Calculated properties

GGA-PBEsol gives PbSmO(BO3) in Amm2 a formation energy from the elements of -2.46 eV/atom.